{"formula": "Mg3Cu2O4Cl2", "sg": "I4/mmm", "case": "at 6 GPa", "xc": "PBEsol", "electronic density of states near the Fermi level (within about 0.4 eV) [states/eV per atom]": 0.146}
{"formula": "ordered WS1.5Se0.5", "sg": "P3m1", "case": "at the lattice parameters of Ge2S3Se", "xc": "rev-vdW-DF2", "electronic density of states near the Fermi level (within about 0.4 eV) [states/eV per atom]": 0.482}
{"formula": "Fe2Cr", "sg": "Fmmm", "xc": "r2SCAN", "electronic density of states near the Fermi level (within about 0.4 eV) [states/eV per atom]": 0.762, "highest spin magnetic moment among all atomic sites [Bohr magnetons]": 2.416}
{"formula": "Mo3W4N7", "sg": "P3m1", "xc": "revTPSS", "electronic density of states near the Fermi level (within about 0.4 eV) [states/eV per atom]": 0.544}
{"formula": "ordered Sr0.5Ca0.5Pt5", "sg": "P6/mmm", "case": "at the lattice parameters of BaSrPt10", "xc": "LDA", "electronic density of states near the Fermi level (within about 0.4 eV) [states/eV per atom]": 0.765}
{"formula": "V2SrC2", "sg": "P4mm", "case": "treated as non-magnetic", "xc": "PW91", "electronic density of states near the Fermi level (within about 0.4 eV) [states/eV per atom]": 0.730}
{"formula": "NbInC2", "sg": "P3m1", "case": "P3m1-type order, 38% pairs of dissimilar atoms", "xc": "PBE", "electronic density of states near the Fermi level (within about 0.4 eV) [states/eV per atom]": 0.173}
{"formula": "Ni", "sg": "Fm-3m", "case": "spins alternating (111) planes", "xc": "PW91", "remark": "doubtful", "electronic density of states near the Fermi level (within about 0.4 eV) [states/eV per atom]": 2.091}
{"formula": "TiNb2Sr3O9", "sg": "P-3m1", "case": "under uniaxial strain of +0.75% in the [0001] direction", "xc": "PBEsol", "electronic density of states near the Fermi level (within about 0.4 eV) [states/eV per atom]": 0.217, "total energy per atom referenced to zero strain [meV/atom]": 0.395, "uniaxial tensile stress (negative in compression) [GPa]": 1.524}
{"formula": "spinel FeCr2S4", "sg": "Fd-3m", "case": "at 2.5 GPa", "xc": "PBE", "remark": "doubtful: the average over energy may be far from the value at the Fermi level itself, and can even change the other way", "electronic density of states near the Fermi level (within about 0.4 eV) [states/eV per atom]": 0.475, "spin polarization near the Fermi level [%]": 87.21}
{"formula": "Ti3Hf4C3N4", "sg": "I4mm", "case": "at the lattice parameters of Hf4Zr3C3N4", "xc": "PBE", "electronic density of states near the Fermi level (within about 0.4 eV) [states/eV per atom]": 0.357}
{"formula": "Co3Th", "sg": "R-3m", "case": "under biaxial strain of +0.5% in the (0001) plane", "xc": "PBEsol", "electronic density of states near the Fermi level (within about 0.4 eV) [states/eV per atom]": 1.462, "spin polarization near the Fermi level [%]": -14.09, "highest spin magnetic moment among all atomic sites [Bohr magnetons]": 0.570, "total energy per atom referenced to zero strain [meV/atom]": 0.720, "mean in-plane stress σ∥ (positive = tensile) [GPa]": 1.491}
{"formula": "AuAg9In2", "sg": "Cmmm", "xc": "optB88-vdW", "electronic density of states near the Fermi level (within about 0.4 eV) [states/eV per atom]": 0.289}
{"formula": "Ta2Ru2Ni3Si8", "sg": "R3m", "case": "+1.5% biaxial strain in the (0001) plane", "xc": "LDA", "electronic density of states near the Fermi level (within about 0.4 eV) [states/eV per atom]": 0.490}
{"formula": "TaWS3Se", "sg": "Cm", "xc": "LDA", "electronic density of states near the Fermi level (within about 0.4 eV) [states/eV per atom]": 0.415}
{"formula": "ordered HfSe1.5Te0.5", "sg": "P-3m1", "xc": "PBE+D3(BJ)", "remark": "doubtful", "electronic density of states near the Fermi level (within about 0.4 eV) [states/eV per atom]": 0.183}
{"formula": "In2Mg5", "sg": "C2/m", "case": "(100)-plane biaxial strain: +3%, cell clamped out of plane", "xc": "PBEsol", "electronic density of states near the Fermi level (within about 0.4 eV) [states/eV per atom]": 0.380, "mean in-plane stress σ∥ (positive = tensile) [GPa]": 2.583}
{"formula": "Ir4InLiO8", "sg": "F-43m", "case": "under biaxial strain of +2% in the (001) plane", "xc": "TPSS", "electronic density of states near the Fermi level (within about 0.4 eV) [states/eV per atom]": 0.302}
{"formula": "CuInO", "sg": "P4_222", "xc": "WC", "electronic density of states near the Fermi level (within about 0.4 eV) [states/eV per atom]": 0.304}
{"formula": "NiFeO2", "sg": "C2/m", "case": "under biaxial strain of +1% in the (100) plane", "xc": "revPBE", "remark": "doubtful", "electronic density of states near the Fermi level (within about 0.4 eV) [states/eV per atom]": 0.805}
{"formula": "MgCdCo2O4", "sg": "P3m1", "xc": "PBE", "remark": "not the ground state", "electronic density of states near the Fermi level (within about 0.4 eV) [states/eV per atom]": 0.412, "spin polarization near the Fermi level [%]": -78.86, "highest spin magnetic moment among all atomic sites [Bohr magnetons]": 2.570}
{"formula": "Mo5B2Si", "sg": "I4/mcm", "xc": "vdW-DF", "electronic density of states near the Fermi level (within about 0.4 eV) [states/eV per atom]": 0.640}
{"formula": "HfTi4V2N7", "sg": "R3m", "case": "-2.25% biaxial strain in the (0001) plane, other dimensions held", "xc": "PBEsol", "electronic density of states near the Fermi level (within about 0.4 eV) [states/eV per atom]": 0.461, "total energy per atom referenced to zero strain [meV/atom]": 21.85, "mean in-plane stress σ∥ (positive = tensile) [GPa]": -17.40}
{"formula": "NbZrHf2O8", "sg": "Amm2", "case": "+4.5% shear deformation between [001] and [010]", "xc": "LDA", "remark": "doubtful", "electronic density of states near the Fermi level (within about 0.4 eV) [states/eV per atom]": 0.308}
{"formula": "TiMo4Cr3N8", "sg": "P3m1", "case": "at 2 GPa", "xc": "optB86b-vdW", "electronic density of states near the Fermi level (within about 0.4 eV) [states/eV per atom]": 0.565}
{"formula": "Co7Ti4Ge6", "sg": "Im-3m", "xc": "WC", "remark": "doubtful", "electronic density of states near the Fermi level (within about 0.4 eV) [states/eV per atom]": 0.584}
{"formula": "NbAlC2", "sg": "P3m1", "case": "at the lattice parameters of AlVC2", "xc": "AM05", "electronic density of states near the Fermi level (within about 0.4 eV) [states/eV per atom]": 0.194}
{"formula": "ZnCo", "sg": "P6/mmm", "case": "treated as non-magnetic", "xc": "PBEsol", "remark": "doubtful", "electronic density of states near the Fermi level (within about 0.4 eV) [states/eV per atom]": 1.441}
{"formula": "L10 AgAu", "xc": "PBE", "electronic density of states near the Fermi level (within about 0.4 eV) [states/eV per atom]": 0.299, "ΔE relative to the R-3m configuration [meV/atom]": -16.14}
{"formula": "W3NbTe8", "sg": "Pm", "xc": "LDA", "electronic density of states near the Fermi level (within about 0.4 eV) [states/eV per atom]": 0.357}
{"formula": "NbTi2CN2", "sg": "Amm2", "xc": "LDA", "electronic density of states near the Fermi level (within about 0.4 eV) [states/eV per atom]": 0.382}
{"formula": "rhombohedral Sb", "xc": "PBE", "remark": "doubtful", "electronic density of states near the Fermi level (within about 0.4 eV) [states/eV per atom]": 0.162}